B3PW91 gives NaCaSbCl6 (space group P312, trigonal) a theoretical direct band gap of 4.655 eV.